According to LDA, IrRh3 in P4/mmm, No. 123 (remark: doubtful: it includes the strain energy of another functional's geometry) has an E_f of 0.01 eV/atom.